SevenNet-l3i5+D3(BJ) (machine-learned potential) run on In2SeS4 [C2/m] finished: ΔE_f = -0.38 eV/atom
DFT-HSE06 run on WNi3 [I4/mmm, No. 139] finished: mean density of states in a window of roughly ±0.2 eV centred on E_F = 0.512 states/eV per atom, mean Fermi velocity ⟨v_F⟩ = 4.147 10⁵ m/s
HSEsol run on HfTi2C3 [I4/mmm, No. 139] finished: calculated bandgap energy = 0.00 eV
DFT-r2SCAN run on Ba4Nb2O9 [P6_3/m, No. 176] finished: calculated largest E_g near the Fermi energy = 4.123 eV, calculated HOMO-LUMO gap = 4.123 eV
DFT (LDA) run on Fe2Pd8Al [C2/m], (100) surface, 19.8 Å film finished: net spin moment = 0.73 μB/atom
DFT (LDA) run on MgPb2SSe2 [Imm2, No. 44] finished: calculated smallest direct gap = 0.987 eV
DFT-r2SCAN run on Sr3HfV2O9 [P-3m1], neutral Sr vacancy (site 1 of 2), 30-atom cell, from the pure elements finished: formation energy = 6.16 eV
r2SCAN+SOC run on Ti3In [Pm-3n, No. 223], cadmium atom occupying an indium lattice site, 1 in every 8 substituted finished: energy of substitution = 0.68 eV